## Hf1 Li2 O6 W1 (No. 5), uniaxial strain ε = +0.8% along [001]
CHGNet 0.3.0 (machine-learned potential) results
volume: 13 Å³ per atom

## demicheleite-(Br) (bismuth sulfobromide), biaxially strained by -1% in the (010) plane
r2SCAN+D4 results
hole mass (harmonic mean over directions): 1.024 m_e

## ordered Ta₂Mo₀.₅W₀.₅Co (No. 123), biaxially strained by +2.25% in the (110) plane
EAM (force field) results
energy relative to the unstrained cell: 6.107 meV/atom
mean in-plane stress, positive in tension: 2.850 GPa

## ordered Cd₀.₇₅Zn₀.₂₅S₀.₅Se₀.₅ (No. 6), biaxially strained by -2.4% in the (001) plane
HSE06@PBE results
calculated smallest direct gap: 1.754 eV

## LuAl3N4 (P3m1)
PET-OMat-S (machine-learned potential) results
volume: 12 Å³ per atom

## rutile (titanium dioxide), at 4.5 GPa
rigid-ion Morse (force field) results
remark: without LO-TO splitting
highest zone-center phonon frequency: 907 cm⁻¹
measured: TiO2 (rutile, P42/mnm) at ambient pressure: highest zone-centre phonon = 24.78 THz (B2g mode, Raman scattering)

## As5 In7 P2 (No. 160)
PET-OMat-S (machine-learned potential) results
shear modulus (Hill average): 27.30 GPa
Young's modulus (Hill average): 69.42 GPa
elastic constant C11: 92.48 GPa
elastic constant C12: 31.96 GPa
elastic constant C13: 26.73 GPa
elastic constant C33: 100.1 GPa

## Bi1 O6 Pb2 Ta1 (No. 148)
r²SCAN results
formation energy: -1.9 eV per atom

## Li6MgF8 (Fm-3m), +2% biaxial strain in the (110) plane
PBEsol+D3(BJ) results
mean electron effective mass: 0.73 electron masses

## ordered InTe₀.₁₂₅S₀.₃₇₅Se₀.₅ (No. 156), uniaxial strain ε = +1% along [1-100]
r2SCAN+D3(BJ) results
energy relative to the unstrained cell: 0.537 meV/atom
uniaxial stress, positive in tension: 0.612 GPa

## Ru2CO (P-6m2)
GGA-PBEsol results
formation energy: 0.2 eV per atom

## ordered AlP₀.₅As₀.₅ (No. 156), biaxially strained by +3.6% in the (0001) plane
GGA-PBE results
remark: doubtful
mean electronic relative permittivity: 9.074

## ordered Ta₀.₂Nb₀.₈C (No. 38)
GGA-PBEsol results
density of states within about 0.2 eV of the Fermi level: 0.820 states/eV per atom

## Cu1 Li1 Mn2 O4 (No. 2), biaxially strained by -1.2% in the (001) plane
GGA-PBE results
longest distance from Cu to its first shell of neighbours: 1.820 Å
strain normal to the (001) plane: 0.455 %

## Co2 Cu1 (No. 123)
SevenNet-l3i5 (machine-learned potential) results
remark: without LO-TO splitting
highest zone-center phonon frequency: 334 cm⁻¹

## Co4 Ge3 In1 (No. 146)
MACE-MPA-0 (machine-learned potential) results
remark: without LO-TO splitting
highest zone-center phonon frequency: 266 cm⁻¹